Calculated properties

Compound, Space group, Case, Method, Remark, Result
orthorhombic AgInS2, -, -, r²SCAN, without LO-TO splitting, highest optical phonon frequency at Γ 329 1/cm
MgHg2Te3, "Cc, #9", holes, r2SCAN + spin-orbit coupling, "The undoped crystal's own electrons and holes change the coefficient by 10 μV/K or more up to 10¹⁸ per cm³ at 600 K and up to 10¹⁹ at 900 K, and the second set's often at heavier doping and lower temperature too. Those values, of which some even have their sign reversed, hang on the gap, and on giving electrons and holes the same relaxation time. r2SCAN usually makes a gap too narrow. HSE06 gives these bands a gap of 0.77 eV", Seebeck coefficient at 900 K and a carrier concentration of 1e+18 cm⁻³ -67 μV K⁻¹; Seebeck coefficient at 900 K and a carrier concentration of 1e+19 cm⁻³ 377 μV K⁻¹; Seebeck coefficient at 900 K and a carrier concentration of 1e+20 cm⁻³ 235 μV K⁻¹; Seebeck coefficient at 900 K and a carrier concentration of 1e+21 cm⁻³ 84 μV K⁻¹
YAu2(SO4)4, "C2/m, #12", at 300 kelvin, r²SCAN, -, 100 × F_cubic/F_harmonic at classical thermal displacements 13; % of heat-carrying phonon scattering from 4ph processes 16; coherences' conductivity κC as a percentage of total lattice thermal conductivity 15
WMoS4, "Cmm2, #35", CB electrons, HSE06 + spin-orbit coupling, -, Seebeck coefficient at 600 K and a carrier concentration of 1e+18 cm⁻³ -687 μV K⁻¹; Seebeck coefficient at 600 K and a carrier concentration of 1e+19 cm⁻³ -489 μV K⁻¹; Seebeck coefficient at 600 K and a carrier concentration of 1e+20 cm⁻³ -295 μV K⁻¹; Seebeck coefficient at 600 K and a carrier concentration of 1e+21 cm⁻³ -122 μV K⁻¹
MgMo2O7, P21, holes, HSE06 + spin-orbit coupling, "The holes are so heavy that they may hop rather than move in bands, which the calculation assumes", Seebeck coefficient at 900 K and a carrier concentration of 1e+18 cm⁻³ 882 μV K⁻¹; Seebeck coefficient at 900 K and a carrier concentration of 1e+19 cm⁻³ 684 μV K⁻¹; Seebeck coefficient at 900 K and a carrier concentration of 1e+20 cm⁻³ 486 μV K⁻¹; Seebeck coefficient at 900 K and a carrier concentration of 1e+21 cm⁻³ 287 μV K⁻¹
YSc2N3, Immm, -, r²SCAN, -, phonon free energy at 50 K 63 meV/atom; phonon free energy at 100 K 63 meV/atom; phonon free energy at 200 K 55 meV/atom; phonon free energy at 298 K 41 meV/atom; phonon free energy at 600 K -42 meV/atom; phonon free energy at 1000 K -207 meV/atom
Nb2Co2GaSb, "I-42d, #122", -, r2SCAN + spin-orbit coupling, "The undoped crystal's own electrons and holes change the coefficient by 10 μV/K or more up to 10¹⁹ per cm³ at 900 K, and the second set's often at heavier doping and lower temperature too. Those values hang on the gap, and on giving electrons and holes the same relaxation time. HSE06 gives these bands a gap of 1.22 eV", "undoped a-axis Seebeck coefficient at 600 K 61 μV K⁻¹; undoped a-axis Seebeck coefficient at 900 K -65 μV K⁻¹; thermopower S (undoped, c direction, 600 K) -122 μV K⁻¹; thermopower S (undoped, c direction, 900 K) -102 μV K⁻¹"
bikitaite (LiAlSi2O6·H2O), "P1, #1", -, r²SCAN, signs depend on the cell's orientation, piezoelectric constant e11 0.29 C/m2; piezoelectric constant e12 -0.05 C/m2; piezoelectric constant e13 -0.09 C/m2; piezoelectric constant e14 0.08 C/m2; piezoelectric constant e15 -0.03 C/m2; piezoelectric constant e16 -0.03 C/m2